Si2N2O (space group Cmc21), Pt substituting for Si, 1 in 16 by GW (G₀W₀@PBEsol) (remark: doubtful) => calculated widest gap near the Fermi level 2.286 eV
ScFeSi, (100) film, about 10 Å thick (on the ordered crystal's own axes) by PBEsol => lattice constant a 3.837 Å, lattice constant b 12.32 Å, mean distance to the nearest neighbour 2.414 Å, height between the outermost atoms 7.689 Å
RbCrSe2 (space group P-3m1, no. 164) by PBEsol => calculated band gap 0.84 eV
face-centered cubic nickel, (110) surface plane, 3.7 Å thick film by MACE-MPA-0 (machine-learned potential) => surface energy 2.40 J/m2; vs expt.: Ni (Fm-3m): mean surface energy = 1.86 J/m²